## a-InGaZnO4 cooled at a rate of 3 × 10¹² K/s, In atom (bonded to 5 O and 1 H; to 5 O without the defect; 1.99 Å from the defect) at an O vacancy holding one H (charge +1; as H on metal; the missing O was bonded to 2 In and 1 Ga; nearest metals Ga at 1.8 Å, In at 2.0 Å, In at 2.4 Å, Zn at 3.2 Å and Zn at 3.3 Å)
r²SCAN results
remark: not checked against measurements; a learned potential made the glass; without the cell's charged background, about 0.2 eV higher per unit of positive charge; with the core hole its sign may differ
initial-state In 1s core-level binding energy shift relative to the In average in the defect-free film: 0.93 eV
initial-state contribution to the In 1s binding energy shift, referenced to the same atom with no defect present: 0.63 eV

## Ag_4 on clean β-Mo2N(001), lowest form found, unreacted with the surface
r²SCAN+rVV10 results
remark: this method missed its lab check; the slab's magnetism may be an artefact
island binding energy per atom with respect to well-separated adatoms (> 0 if bound): 0.11 eV
energy cost of splitting off one atom as an isolated adatom: 0.50 eV
energy per atom relative to the bulk metal: 0.24 eV
cluster binding energy per atom with respect to atoms in vacuum (> 0 if bound): 2.94 eV

## the gas-phase reaction FeCpCl(CO)2 → FeCl(CO)2 + Cp
a collision-limit estimate on ωB97M-V//PBE0-D3(BJ) results
remark: not checked against measurements; unsure, as CCSD(T) disagrees; a ground state's spin is unsure
maximum possible log10 k∞ at 200 °C, k∞ in s⁻¹: -6.6
maximum possible log10 k∞ at 300 °C, k∞ in s⁻¹: -1.6
maximum possible log10 k∞ at 400 °C, k∞ in s⁻¹: 1.9

## amorphous SiO2 with 4.1×10¹⁴ OH/cm², Si(NCO)4 adsorbed, 1.45 nm² cell, gas at 10 Pa
transition-state theory on r²SCAN+rVV10 results
remark: not checked against measurements; one patch of a glass that a learned potential made; the reference surface relaxed to a lower form; the slab has a lower form
lg θeq for molecular adsorption at 250 °C, with no reactions considered: -5.7

## decomposition of adsorbed cyclic CH(SiI3)CHCHCHCH to adsorbed cyclopentadienyl and adsorbed SiI3 on the silicon-terminated (011) surface of PtSi (axes ordered b < a < c)
harmonic transition-state theory on rev-vdW-DF2 results
remark: this method missed its lab check on barriers; a pose with a barely broken bond is lower
log10 of the reverse rate constant in s⁻¹ at 300 °C, per site at unit coverages: 1.0

## wurtzite GaN with Sc on 8.33% of the cation sites, (0001) film at -2% biaxial strain, one quasi-random Ga44Sc4N48 cell
r²SCAN+rVV10 results
mean Born effective charge of gallium at right angles to the c axis: 2.62 e
mean Z*zz of Ga (z ∥ c): 2.77 e
mean Born effective charge of scandium at right angles to the c axis: 3.03 e
mean Z*zz of Sc (z ∥ c): 3.16 e
mean Born effective charge of nitrogen at right angles to the c axis: -2.66 e
mean Z*zz of N (z ∥ c): -2.80 e

## Pd (space group Fm-3m), solute Cd on the (111) surface, unreconstructed, with the A step (close-packed, with a square microfacet), on the vicinal (557) surface with terraces 13.4 Å wide, one Cd per 8.2 Å of step
r²SCAN+rVV10 on rescaled PBEsol geometries results
remark: not checked against measurements; run without spin, though the metal is nearly magnetic
energy gain on moving from the preferred terrace site to the preferred step site (positive if more stable at the step): 0.08 eV
change in step energy per unit length on moving Cd from the terrace to the step: -10 meV/Å
base-10 logarithm of the occupation of the most favourable step site relative to the most favourable terrace site (dilute Boltzmann approximation, 25 °C): 1.4
base-10 logarithm of the occupation of the most favourable step site relative to the most favourable terrace site (dilute Boltzmann approximation, 200 °C): 0.9
base-10 logarithm of the occupation of the most favourable step site relative to the most favourable terrace site (dilute Boltzmann approximation, 400 °C): 0.6

## interstitial oxygen in an m-ZrO2(010) stack contacted on both sides by TiN(001) electrodes, with an O excess of 5.5 nm⁻², 2.4 Å inside the electrode from interface 1, 9.2×10¹³ per cm²
r²SCAN results
remark: one site in one model; the defect moves or rebonds away from this site; not checked against measurements
E_form (EF = electrode Fermi level, μ referenced to molecular O2): -0.86 eV